First-principles data

NiCuBe₆(0001) in P-6m2, no spin by DFT (PBE) => surface energy σ 1.93 J/m^2
LiCaH₃ in R-3c by HSE06 hybrid DFT => theoretical band gap E_g 3.53 eV
PrMgGe in P4/nmm by r2SCAN meta-GGA => cell volume per atom 24.1 Å³/atom
PdGe₂Te₄ in R-3m by r2SCAN meta-GGA => cell volume per atom 27.5 Å³/atom